Calculated properties

monoclinic SbGa2Al3N6 in Cm was studied in MACE-MPA-0 (machine-learned potential) (remark: without LO-TO splitting), where its highest phonon wavenumber at q = 0 (without LO–TO splitting) equals 747 cm⁻¹.